[ωB97X-D3(BJ)] exit-channel complex of the gas-phase RuHCl3 + AlH3 → RuH2Cl2 + AlH2Cl ligand exchange, singlet: Hirshfeld group charge Q of the atoms originating from the first reactant = -0.17 e